DFT results

- a-Al2O3/ZnSi interface: r2SCAN (remark: a learned potential made the glass; this method failed a lab check: effective work function on HfO₂) effective work function of the metal on the dielectric 4.03 eV
- a-ZrO2/La3Au interface: r2SCAN (remark: a learned potential made the glass; this method failed a lab check: effective work function on HfO₂) effective work function of the metal on the dielectric 3.56 eV
- a-HfSiO4/Cd interface: r2SCAN (remark: a learned potential made the glass; this method failed a lab check: effective work function on HfO₂) effective work function of the metal on the dielectric 4.04 eV
- a-HfO2/LaRh interface: r2SCAN (remark: a learned potential made the glass; this method failed a lab check: effective work function on HfO₂) effective work function of the metal on the dielectric 3.43 eV
- a-Al2O3/BaSi interface: r2SCAN (remark: a learned potential made the glass; this method failed a lab check: effective work function on HfO₂) effective work function of the metal on the dielectric 3.31 eV